Simulation summary

According to PBEsol, HfSc2MgO6 [P-3m1] (on the lattice of MgAl2HfO6) (remark: doubtful) has a directional harmonic mean hole mass ⟨1/m_h*⟩⁻¹ of 4.235 m_0. At the PBEsol level, V2ZnO6 [C2] (+0.5% uniaxial strain along [001]) (remark: doubtful) shows a directional harmonic mean hole mass ⟨1/m_h*⟩⁻¹ of 2.893 m_0. According to r2SCAN, TaNb2VO10 [Pm] (-2% uniaxial strain along [010]) has a directional harmonic mean hole mass ⟨1/m_h*⟩⁻¹ of 2.671 m_0, a strain energy of 4.058 meV per atom and a stress along the uniaxial loading direction (positive for tension) of -4.631 GPa. At the AM05 level, Mg2HfGeO6 [R3] (remark: doubtful) shows a directional harmonic mean hole mass ⟨1/m_h*⟩⁻¹ of 4.180 m_0. At the PBE level, rhombohedral FeBiO3 [R3c] (+0.5% biaxial strain in the (0001) plane) (remark: doubtful: the k-points may have missed a band edge, or a crossing of bands) shows a directional harmonic mean hole mass ⟨1/m_h*⟩⁻¹ of 3.280 m_0. At the GLLB-SC level, GaCuSiO4 [I212121] (at 3 GPa) (remark: doubtful) shows a directional harmonic mean hole mass ⟨1/m_h*⟩⁻¹ of 4.581 m_0. According to PBEsol, CaSr3Se4 [Cmmm] has a directional harmonic mean hole mass ⟨1/m_h*⟩⁻¹ of 0.406 m_0. According to PBEsol, Al3YN4 [P3m1] has a directional harmonic mean hole mass ⟨1/m_h*⟩⁻¹ of 0.787 m_0. According to LDA, PbTiO3 [Pm-3m] has a directional harmonic mean hole mass ⟨1/m_h*⟩⁻¹ of 0.406 m_0. According to PBE, GaInAl2O6 [R3] (-2% biaxial strain in the (0001) plane) (remark: doubtful) has a directional harmonic mean hole mass ⟨1/m_h*⟩⁻¹ of 3.663 m_0. According to PBEsol, Sr4Cl5F3 [P-43m] (on the lattice of Ca4Cl5F3) (remark: doubtful) has a directional harmonic mean hole mass ⟨1/m_h*⟩⁻¹ of 1.056 m_0. At the r2SCAN level, InScN2 [P4/mmm] (remark: doubtful) shows a directional harmonic mean hole mass ⟨1/m_h*⟩⁻¹ of 0.529 m_0.